{"formula": "TiIrAuCu", "sg": "Pmmm", "xc": "DFT-r2SCAN", "mass density [g cm⁻³]": 14.31, "average distance from each atom to its closest neighbor [angstrom]": 2.646, "unit-cell parameter a [angstrom]": 3.685, "cell length b [angstrom]": 3.799, "cell parameter along the c axis [angstrom]": 4.151, "mean Au-site bond distance (CN = 12) [angstrom]": 2.745}
{"formula": "PbBa4Te5", "sg": "I4/mmm", "xc": "DFT-PBEsol", "c13 [GPa]": 8.79, "c33 [GPa]": 82.57, "c44 [GPa]": 9.98, "Poisson's ratio (Hill)": 0.274, "polycrystalline longitudinal sound velocity [km s⁻¹]": 3.162, "speed of sound (shear waves, polycrystal) [km s⁻¹]": 1.765}
{"formula": "B2NP", "sg": "P-4m2", "xc": "DFT-r2SCAN", "cell volume per atom [Å^3/atom]": 8.6}
{"formula": "TiN", "case": "under biaxial strain of +1.5% in the (001) plane, other dimensions fixed", "xc": "MEAM (force field)", "total energy per atom referenced to zero strain [meV/atom]": 9.308, "mean in-plane stress σ_∥ (positive = tensile) [GPa]": 10.04}
{"formula": "SrBr3", "sg": "P-1", "xc": "DFT-PBEsol", "cell volume per atom [Å^3/atom]": 34.5}
{"formula": "CuMgP", "sg": "P4/nmm", "xc": "DFT-r2SCAN", "unit-cell parameter a [angstrom]": 3.823, "cell parameter along the c axis [angstrom]": 6.124, "mass density [g cm⁻³]": 4.410, "average distance from each atom to its closest neighbor [angstrom]": 2.483}
{"formula": "Ti2ZrS5Se", "sg": "Cm", "xc": "r²SCAN+rVV10", "enthalpy of formation [eV per atom]": -1.62}
{"formula": "Al2Ni5", "sg": "R-3m", "xc": "SevenNet-0 (machine-learned potential)", "enthalpy of formation [eV per atom]": -0.43}
{"formula": "MgSi2", "sg": "R-3m", "case": "cell parameters taken from MgGe2", "xc": "DFT-PBEsol", "electrical resistivity at 300 K [μΩ-cm]": 30.3}
{"formula": "Mg3HgS4", "sg": "Cmmm", "case": "+3.6% shear strain between [100] and [010]", "xc": "DFT-HSE06", "remark": "without LO-TO splitting", "maximum zone-center phonon frequency (no LO-TO splitting) [cm^-1]": 321}
{"formula": "PbSiS4", "sg": "I-4", "case": "cell parameters taken from GeSiS4", "xc": "DFT-r2SCAN", "average distance from each atom to its closest neighbor [angstrom]": 2.174, "mean Pb-site bond distance (CN = 4) [angstrom]": 2.509}
{"formula": "Cu2AuSbS4", "sg": "I-42m", "xc": "r²SCAN+SOC", "remark": "doubtful: it includes the strain energy of another functional's geometry", "enthalpy of formation [eV per atom]": -0.20}
{"formula": "Ag2CdZr", "sg": "I-4m2", "xc": "DFT-HSE06", "remark": "doubtful: it includes the strain energy of another functional's geometry", "enthalpy of formation [eV per atom]": -0.01}
{"formula": "SnRh", "sg": "P63/mmc", "xc": "SCAN", "remark": "doubtful", "mean magnitude of the group velocity on the Fermi surface [10⁵ m/s]": 8.092}
{"formula": "Sn2GeSi5", "sg": "P3m1", "case": "-1.6% (0001) biaxial strain", "xc": "DFT-r2SCAN", "remark": "without LO-TO splitting", "maximum zone-center phonon frequency (no LO-TO splitting) [cm^-1]": 464}
{"formula": "Cd2TeSe", "sg": "P-4m2", "xc": "DFT-PBEsol", "hole eff. mass (directional harmonic avg.) [m_e]": 0.112, "arithmetic mean of the Voigt and Reuss shear moduli [GPa]": 14.42, "E_Hill [GPa]": 39.20, "highest zone-center phonon frequency of the computed cell [cm^-1]": 172.5, "mixing energy relative to CdTe and CdSe in the F-43m structure [meV/atom]": 14.26, "Poisson's ratio (Hill)": 0.359}
{"formula": "CuCo", "sg": "Pm-3m", "xc": "DFT-PBEsol", "magnetization M [μB per atom]": 0.72}
{"formula": "InAg2Ti", "sg": "P4mm", "xc": "PET-OMAD-S (machine-learned potential)", "min. optical phonon freq. at Γ (imag. as negative) [cm^-1]": 81.31}
{"formula": "In2TaNbO8", "sg": "P2", "case": "-0.75% biaxial strain in the (010) plane", "xc": "DFT-PBEsol", "remark": "without LO-TO splitting", "maximum zone-center phonon frequency (no LO-TO splitting) [cm^-1]": 803}
{"formula": "LaInSe2", "sg": "P21/m", "xc": "N12", "remark": "doubtful: it includes the strain energy of another functional's geometry", "enthalpy of formation [eV per atom]": -1.27}
{"formula": "Ga2CrO4", "sg": "P-3m1", "xc": "rVV10", "remark": "without LO-TO splitting", "maximum zone-center phonon frequency (no LO-TO splitting) [cm^-1]": 541}
{"formula": "InTi3N2", "sg": "P63/mmc", "xc": "DFT (LDA)", "remark": "doubtful: it includes the strain energy of another functional's geometry", "enthalpy of formation [eV per atom]": -1.67}
{"formula": "SnInNi2", "sg": "P63/mmc", "xc": "LAK", "DOS within ~0.2 eV of E_F [states/eV per atom]": 0.354}
{"formula": "GaInSc2N4", "sg": "Cm", "xc": "DFT-HSE06", "computed smallest valence-to-conduction band gap at the same k-point [eV]": 2.612}
{"formula": "Zn2CdMgTe4", "sg": "P-42m", "xc": "DFT-PBEsol", "cell volume per atom [Å^3/atom]": 30.7}
{"formula": "Ta5Pd", "sg": "P4/mmm", "xc": "PET-OMat-S (machine-learned potential)", "enthalpy of formation [eV per atom]": -0.09}
{"formula": "SnSi3", "sg": "Pmmn", "case": "-3% axial strain in the [010] direction", "xc": "DFT-r2SCAN", "unit-cell parameter a [angstrom]": 4.036, "cell length b [angstrom]": 7.839, "cell parameter along the c axis [angstrom]": 5.806, "mass density [g cm⁻³]": 3.669, "average distance from each atom to its closest neighbor [angstrom]": 2.383, "minimum distance from Sn to its nearest neighbors [angstrom]": 2.558}
{"formula": "Ga3AlRb4Si2Ge2", "sg": "Imm2", "case": "+1.6% axial strain in the [001] direction", "xc": "PET-MAD-S 1.6+D3(BJ) (machine-learned potential)", "total energy per atom referenced to zero strain [meV/atom]": 2.264, "uniaxial stress (+ tensile, − compressive) [GPa]": 1.511}
{"formula": "V3C2", "sg": "R-3c", "xc": "DFT (LDA)", "enthalpy of formation [eV per atom]": -0.58}
{"formula": "ZnNi2V", "sg": "P4/mmm", "case": "cell parameters taken from VRu2Zn", "xc": "SCAN+rVV10", "DOS within ~0.2 eV of E_F [states/eV per atom]": 0.731, "mean magnitude of the group velocity on the Fermi surface [10⁵ m/s]": 2.691, "spin polarisation near the Fermi level [%]": -1.79, "maximum site-projected spin moment [Bohr magnetons]": 1.368}
{"formula": "Li3H3I2ClBr3", "sg": "Cm", "case": "+1% biaxial strain in the (001) plane", "xc": "r²SCAN+D3(BJ)-ATM", "computed smallest valence-to-conduction band gap at the same k-point [eV]": 4.548}
{"formula": "Ga3Zr5HfN3", "sg": "Cm", "xc": "PET-OMat-S (machine-learned potential)", "cell volume per atom [Å^3/atom]": 16.2}